Computed values

| Formula | Space group | Case | Theory | Remark | Result |
|---|---|---|---|---|---|
| zinc-blende BP | - | K_{B} center | r2SCAN with HSE06 band edges | - | maximum stable charge state 1 e |
| ordered Hf0.5Zr0.5O2 | Pc | Ta_{Hf}–H_{i} complex, polar orthorhombic phase, Hf and Zr in alternate (001) planes, charge -1, spin 1/2, about C1 symmetry, nucleus: Zr with 7 O at 2.03 to 2.27 Å, 3.42 Å from the atom with the most spin | r2SCAN on HSE06 geometries | not checked against measurements | quadrupole interaction constant eQV_zz/h for zirconium-91 26.3 MHz |
| antiparallel bilayer of Bi2SeTe2 midway between AbCaB CbAcB and AbCaB AcBaC stacking | - | atomic planes listed from the bottom, A/B/C for anions and a/b/c for cations | rev-vdW-DF2 | not checked against measurements; sensitive to the choice of valence shells | energy relative to AbCaB CbAcB stacking 30.76 meV per unit cell; van der Waals gap (distance between facing atomic planes) 3.162 Å |
| acid hydrolysis of the Si–O bond in the low-k organosilicate cluster model Si(CH3)F2-OSiH3 by aqueous H3O⁺ | - | associative alternative to the lowest reaction path identified, at 1 M etchant with 3 more explicit waters | ωB97M-V/C-PCM//B3LYP-D4 | this method missed its lab check; probably too high, as the hydronium must stay beside the bond | largest free energy barrier at 25 °C measured from the reactants or any preceding minimum 114.6 kJ/mol |
| surface reaction HCOOH* → COOH* + H* over Ir(211) in the presence of 1.6 adsorbed acac groups per nm² | - | 1.82 nm² cell, acac: acetylacetonate | harmonic transition-state theory on RPBE//rev-vdW-DF2 | the layer has a lower arrangement that the search missed; counts from the reactant's rearranged layer; the top may be too high, as its layer is in a higher form than the reactant's; the search may have missed a lower arrangement of the layer | log10 of the site-normalized backward rate constant in s⁻¹ at unit coverages, 300 °C -0.6 |
| wurtzite GaN | - | Mn_{Ga}–V_{Ga} complex, charge -2, spin 3/2, about Cs symmetry, nucleus: N with 1 Mn at 1.72 Å and 2 Ga at 1.94 Å, 1.72 Å from the atom with the most spin | HSE06 | may be spin-contaminated | ¹⁴N principal hyperfine coupling constant (smallest in magnitude) -1.91 MHz; nitrogen-14 hyperfine interaction tensor eigenvalue with the middle absolute value -8.83 MHz; largest-magnitude principal value of the ¹⁴N hyperfine tensor -18.3 MHz; part of the ¹⁴N hyperfine constant a_iso due to core-electron spin polarization 6.71 MHz |
| a single Pt adatom on Cu(111) under 1.5% of biaxial tension | - | - | RPBE | the same calculation in r2SCAN+rVV10 missed its lab check on metal adatoms | adatom adsorption energy, E_ads = E(slab+atom) − E(slab) − E(atom) -3.841 eV |
| product complex of the gas-phase ligand exchange Cu(dmap)2 + Al(CH3)2Cl → Cu(dmap)Cl + Al(dmap)(CH3)2 | - | doublet; dmap: 1-dimethylamino-2-propoxide | ωB97X-D3(BJ) | - | molar entropy at 298 K and 1 bar referenced to the isolated reactants -213.1 J/(mol K); O–Al bond length (additional bond between the reactants) 1.94 Å; Mayer bond order for the additional inter-reactant O-Al bond 0.46; net Hirshfeld charge on the first reactant moiety 0.55 e; net unpaired spin population on the atoms from the first reactant 0.92 |